Computed values

V_O with added H near the a-HfO₂/a-Al₂O₃ interface, d_int = 5.0 Å (in a-Al₂O₃, from interface #1) by HSE06 (remark: one site in one model; includes a wider rearrangement of the stack; an unsure charge correction; not checked against measurements) → energy released on binding a free H atom, with the defect in charge state +1 both before and after 3.46 eV
the gas-phase reaction Ru(cymene) + C6H5OH → RuH(OC6H5)(cymene), second reactant: a molecular model of a phenolic hydroxyl; surface modeled: an oxidised carbon mask, or a resist; cymene: p-cymene by ωB97M-V//ωB97X-D3(BJ) (ωB97X-V for some structures) (remark: not checked against measurements; another of the model's groups binds in the highest saddle, which may lie too low) → 298 K activation enthalpy for the singlet channel measured from the separated-reactant asymptote -58.1 kJ mol⁻¹
gaseous Ru(acac)3, name: tris(acetylacetonato)ruthenium by binary-encounter-Bethe (BEB) theory on Hartree-Fock orbitals with an ωB97M-V threshold (remark: not checked against measurements) → electron-impact ionisation rate coefficient for Maxwellian electrons at kT = 2 eV 1.2e-15 m³/s, electron-impact ionisation rate coefficient for Maxwellian electrons at kT = 3 eV 8.5e-15 m³/s
initially unpassivated niobium (110) surface with hydrogen adsorbed to an areal density of 4.3 atoms/nm², 0.92 nm² surface cell by RPBE//r2SCAN+rVV10 (remark: r2SCAN+rVV10 missed its lab check on level shifts) → work function Φ 4.29 eV, work function change relative to the unmodified surface -0.10 eV
alpha-Al₂O₃ (R3̄c), germanium–magnesium defect pair (Ge_Al–Mg_Al), charge -1, spin 1/2, about C3 symmetry, nucleus: O with 3 Al at 1.82 to 1.94 Å and 1 Ge at 2.04 Å, 2.04 Å from the atom with the most spin, mean of 3 alike by r2SCAN on HSE06 geometries (remark: this charge is never the stable one; in a test radical the isotropic part was over 25% off the all-electron value) → isotropic ¹⁷O hyperfine constant A_iso -138 MHz, ¹⁷O dipolar hyperfine coupling T (A∥ = a_iso + 2T) -19.8 MHz
amorphous SiO2 with 4.1 OH per nm², band of the rock of SiH3 bonded to O (2 modes per cell) at the reacting site after the step O-H* + SiH3(NiPr2) → O-SiH3* + HNiPr2, 1.5 nm² cell by rev-vdW-DF2 (remark: not checked against measurements; one small patch, and a learned potential made the glass; the product may have lower forms; less sure, as it couples to atoms that were held) → IR intensity per cell with the field normal to the surface 79 km/mol
amorphous In-Ga-Zn oxide (In:Ga:Zn = 5:1:6), O atom (bonded to 2 In and 2 Zn; to 2 In and 1 Zn without the defect; 3.92 Å from the defect) at an O vacancy holding one H (charge -1; as H on metal; the missing O was bonded to 3 In and 1 Ga; nearest metals In at 2.2 Å, In at 2.6 Å, Ga at 2.7 Å, In at 2.8 Å and In at 3.3 Å) by LAK on r2SCAN geometries (remark: such values missed their lab check; a learned potential made the glass; it may ionize in a larger cell; metals trap two of the electrons, and in HSE06 such forms are almost never as stable as charge +1) → ¹⁷O NMR quadrupolar coupling parameter C_Q 2.49 MHz
hexagonal wurtzite CdSe (P6₃mc) containing 2.4×10²⁰ I per cm³ on Se sites, 1.39% of them, non-SOC calculation, ordered array of charge-neutral dopants, undoped r2SCAN+rVV10 cell parameters by r2SCAN (remark: the same calculation in HSE06 missed its lab check) → Moss–Burstein shift from rigid-band filling of the pure host to the same electron concentration 0.905 eV, optical mass for the same number of electrons added to the frozen bands of the undoped host 0.260 m0, unscreened plasma energy of the undoped host in the rigid-band approximation at the same electron concentration 1.14 eV
beta-Si₃N₄, iron at an interstitial site (Feᵢ), charge q = 0, 2S = 2 by PBEsol (remark: rough, as an atom is too loosely held to be harmonic) → Fe–N bond-stretching stiffness for each of the 6 N atoms closest to Fe 0.2 eV/Å²
bare (100) face of TiN, N atom (in C4H13N2Si; bonded to 2 C and Si) of the adsorbed product of the step SiH(NMe2)3 → SiH(NMe2)2* + NMe2*, surface coverage 0.86 nm⁻² by PBEsol ΔSCF on r2SCAN+rVV10 geometries (remark: not checked against measurements; the program warned about the relaxation's electronic state; the product may have lower forms; the hole is probably overscreened in this small cell) → chemical shift ΔEb of the N 1s core level, vacuum-referenced by adding the adsorbate-free surface's work function, relative to N bound to 2 C and Si in an isolated HSi(NMe2)3 molecule -1.94 eV
MgO (Fm3̄m), sodium replacing magnesium (Na_Mg), q = -1 by r2SCAN + T-matrix (remark: not checked against measurements; the defect's scattering is probably a little low; a charged defect's resonance can depend on the cell's size) → first (lowest) phonon-scattering resonance frequency, from phase shifts, whether sharp or broad 9.1 THz
freestanding (100)-oriented antipolar Pbca Hf₀.₅Zr₀.₅O₂ thin film with a thickness of 6 cation layers, cations ordered in alternating Hf and Zr planes, 1 HCl added to each face of the 27 Å² surface cell, Miller indices for a 10.0 × 5.2 × 5.1 Å cell by r2SCAN+rVV10 (remark: not checked against measurements) → average M–OH bond length for surface OH coordinated to 2 cations 2.13 Å, ⟨q_Bader⟩ of μ_2-OH at the surface -0.67 e
amorphous Ga-Zn mixed oxide with a molar Ga-to-Zn ratio of 1:5, Zn atom (bonded to 4 O; to 5 O without the defect; 2.44 Å from the defect) at interstitial H (charge -1; as H on metal; nearest metals Zn at 1.6 Å, Zn at 1.7 Å, Zn at 2.4 Å, Zn at 2.4 Å and Zn at 3.0 Å) by LAK on r2SCAN geometries (remark: such values missed their lab check; a learned potential made the glass; usually not the lowest form at this charge) → ⁶⁷Zn quadrupolar coupling constant C_Q 27.0 MHz
isopropyl anion formation by dissociative electron capture on gas-phase Nb(iPr)Cl₄, with neutral NbCl₄ by ωB97M-V//ωB97X-D3(BJ) (remark: not checked against measurements) → thermochemical threshold Eth(0 K) 1.62 eV
diamond cubic Si, platinum–lithium defect pair (Pt_Si–Liᵢ), total spin moment of 0 μB in the +1 charge state and 1 μB in the 0 charge state by HSE06 (remark: the spin is unsure) → charge-state transition level (+/0) referenced to the VBM 0.50 eV, charge-state transition level (+/0) under the CBM 0.64 eV
Ga₂O₃ with an amorphous structure, Ga atom (bonded to 4 O at 1.80 to 1.95 Å), non-defective cell, melt-quench realization 8 by r2SCAN (remark: such values missed their lab check; a learned potential made the glass) → ⁷¹Ga NMR quadrupolar coupling parameter C_Q 24.3 MHz, EFG tensor asymmetry 0.34
AuAl₂ (Fm3̄m), freestanding 0.69 nm thick membrane with (111) surface orientation, made, 6 atomic layers thick, terminated on each side by Al 0.87 Å above the next Au plane before relaxation, current in the [12̄1] direction at 300 K by RPBE on rescaled r2SCAN geometries (remark: not checked against measurements) → Sharvin conductance per unit width with EF shifted by -0.2 eV 6.83 G₀/nm, Sharvin conductance per unit width with EF shifted by -0.1 eV 5.91 G₀/nm, Sharvin conductance per unit width with EF shifted by +0.1 eV 7.60 G₀/nm, Sharvin conductance per unit width with EF shifted by +0.2 eV 6.68 G₀/nm
arsenic-doped Si₃Ge (P-4m2) containing 1.9×10²⁰ cm⁻³ of substitutional As_Si (0.521% of that sublattice), chemically ordered alloy, neutral supercell dopants, site coordinated by 2 Si + 2 Ge, host r2SCAN lattice constants, mm2 site symmetry, SOC neglected by TASK on r2SCAN geometries (remark: not checked against measurements; another form is close in energy, and other methods may prefer it) → impurity scattering potential for electrons (rms matrix element times cell volume) at q = 0.40 Å⁻¹ and 0.20 eV from the conduction band edge 59 eV Å³
Y,Si-codoped polar orthorhombic (Pca2_1) ZrO₂ with Y on 12.5% and Si on 6.25% of the cation sites and compensating vacancies on 3.12% of the O sites, fully relaxed, single Zr₂₆Y₄Si₂O₆₂ SQS by LDA (remark: not checked against measurements; the polar phase is strongly distorted) → mean high-frequency relative permittivity 5.17
isolated slab with 6 metal-atom layers built from bulk ferroelectric Pca21 ZrO₂ in the (010) orientation, c-axis polarization, 2 NH₃ added to each side of the slab, in-plane cell area 27 Å² by PBEsol on r2SCAN+rVV10 geometries (remark: not checked against measurements) → surface formation energy (mean of both faces, relative to the crystal and free NH3 at 0 K) 0.3 J/m2, E_form from bulk monoclinic P21/c and free molecular NH₃ at 0 K 138.5 meV per cation
aqueous Y-O scission with H₂O₂ as the etching species (no O-O cleavage, Y(OH)F(H₂O)-OY(OH)₂(H₂O) cluster for Y₂O₃), 3 extra explicit H2O, [etchant] = 1 M, incoming ligand coordinates to the metal first by ωB97M-V/SMD//B3LYP-D4 (remark: this method missed its lab check; the change with temperature is unreliable; the metal has fewer neighbors than in many solids, so may react far more easily than its film; the metal may hold too few waters; ωB97M-V's barriers on metals are below measured ones; forms with a further bridge, which can be much lower, were left out) → decadic logarithm of the Eyring–Polanyi rate per bond in s⁻¹ at 80 °C with etchant at 1 mol dm⁻³ 6.1
amorphous In-Zn oxide (In:Zn = 1:1), H atom (of a hydroxyl; nearest O at 0.991 and 1.66 Å; its O has Zn at 1.98 Å (which has 3 O), In at 2.30 Å (6 O), Zn at 2.40 Å (5 O)) at interstitial H (charge -1; as a hydroxyl; nearest metals Zn at 2.3 Å, In at 2.5 Å, Zn at 2.5 Å, Zn at 2.7 Å and In at 3.0 Å) by HSE06 on r2SCAN geometries (remark: such values missed their lab check, which had only other elements; a learned potential made the glass; it may ionize in a larger cell; metals trap two of the electrons, and in HSE06 such forms are almost never as stable as charge +1; includes a lasting rearrangement of the glass) → ²H quadrupolar coupling constant (C_Q) 0.211 MHz, EFG tensor asymmetry 0.13
monoclinic HfO₂ (P2₁/c), aluminum–aluminum defect pair (Al_Hf–Al_Hf), lowest-energy configuration for each charge state by r2SCAN (remark: not checked against measurements) → lowest eigenvalue of the elastic dipole tensor in charge state 0 (positive for lattice expansion) -29.0 eV, intermediate eigenvalue of the elastic dipole tensor in charge state 0 (positive for lattice expansion) -12.1 eV, elastic dipole tensor, max. principal value (q = 0, > 0 for expansion) -0.1 eV
Si3N4 on the polar faces of Al0.25Ga0.75N, N atom (bonded to 1 Si at 1.78 Å, 1 Al at 1.92 Å and 2 Ga at 1.99 to 2.07 Å; 0.0 Å from the defect's centre; 0.6 Å into the Al0.25Ga0.75N from the interface at the N face (000-1) of Al0.25Ga0.75N) at an N dangling bond (backed by two Ga and one Al) (charge +1; 0.6 Å into the Al0.25Ga0.75N from the interface at the N face (000-1) of Al0.25Ga0.75N) in a stack by HSE06 ΔSCF (remark: atoms' shifts narrowly missed their lab check; one small model of the interface; the defect has rebonded away from its first site) → N 1s core-level shift relative to the same atom in the defect-free structure 0.22 eV